DFT results

formula & symmetry & case & theory & remark & formation energy per atom [eV atom⁻¹] \\
\hline
TaHf$_5$ & P$\bar{6}$2m & - & LDA & doubtful: it includes the strain energy of another functional's geometry & 0.12 \\
Ag3Cu3Sn2 & R3m & - & GGA-PBEsol & - & 0.04 \\
CuAgPdSe$_4$ & Imma & - & WC & doubtful: it includes the strain energy of another functional's geometry & -0.06 \\
HgCu$_2$GeSeS$_2$Te & Cm & - & BEEF-vdW & - & -0.20 \\
Tl3NaS2 & P-4m2 & - & GGA-PBEsol & - & -0.37 \\
Mg3Hg2SeTe4 & R3m & - & GGA-PBEsol & - & -0.59 \\
RhIr$_3$Nb$_4$ & Pmmm & - & SCAN+rVV10 & doubtful: it includes the strain energy of another functional's geometry & -0.64 \\
GaInTi$_2$ & P4/mmm & - & AM05 & doubtful: it includes the strain energy of another functional's geometry & -0.38 \\
Mg5TaO6 & C2/m & - & r²SCAN & doubtful: a missing or small moment may come from starting with too little spin, or none & -2.46 \\
Zn6LaSc & P4/mmm & - & GGA-PBEsol & - & -0.24 \\
Al$_3$NiCoRu & P$\bar{3}$m1 & P$\bar{3}$m1-ordered, unlike-pair fraction 0% & GGA-PBEsol & - & -0.65 \\
ZrRuSr$_2$O$_6$ & P4/mmm & - & SevenNet-l3i5 (machine-learned potential) & - & -2.45 \\
In$_3$AlRh$_2$Cu$_2$Fe$_4$Hf$_4$ & Fmm2 & - & HSE & not the ground state; doubtful & -0.36 \\
CdZnBa$_4$ & P4/nmm & - & mBEEF & doubtful: it includes the strain energy of another functional's geometry & -0.20 \\
Ba3SrV2O8 & Amm2 & - & GGA-PBEsol & - & -2.83 \\
CoNbO3 & R-3 & - & GGA-PBEsol & not the ground state & -1.88 \\
AuZr$_3$ & P4/mmm & - & GGA-PBEsol & - & -0.34 \\
Cd2SnSSe2 & P-3m1 & - & r²SCAN & - & -0.57 \\
TaBiSr$_2$O$_6$ & Fm$\bar{3}$m & - & r²SCAN & - & -2.68 \\
Mg2Cd5ZnO8 & P4mm & - & LDA & doubtful: it includes the strain energy of another functional's geometry & -1.46 \\
NbBaB$_4$ & P6/mmm & - & LDA & - & -0.38 \\
TaNaF$_6$ & P4$_2$/mcm & - & HSE & - & -3.34 \\
Ga$_4$GeSb$_2$Te & Cm & - & r²SCAN & - & -0.20 \\
AuIr$_3$ & I4/mmm & - & r²SCAN & - & 0.34 \\
BaAsO$_3$ & Fm$\bar{3}$m & - & LAK & doubtful: it includes the strain energy of another functional's geometry & -2.03 \\
HfSe$_2$ & Pa$\bar{3}$ & - & optPBE-vdW & - & -1.07 \\
PtSc$_6$Se$_2$ & P$\bar{6}$2m & - & SCAN+rVV10 & doubtful: it includes the strain energy of another functional's geometry & -1.14 \\
LaGe$_4$C$_4$ & P$\bar{6}$m2 & - & HSE & doubtful: it includes the strain energy of another functional's geometry & 0.75 \\
Ir$_6$FeTi & P$\bar{6}$m2 & - & rev-vdW-DF2 & not the ground state; doubtful: it includes the strain energy of another functional's geometry & -0.36 \\
Zn$_2$Be$_2$TeS$_3$ & Cm & - & HSE & - & -0.77 \\
SnSi$_6$C$_3$ & R3m & - & r2SCAN+rVV10 & - & 0.19 \\
PtCoAl & P63/mmc & - & LDA & doubtful: it includes the strain energy of another functional's geometry & -0.51 \\